Calculated properties

K2PbCl4 (C2/m) | GGA-PBEsol | mean K-site bond distance (CN = 7) 3.207 Å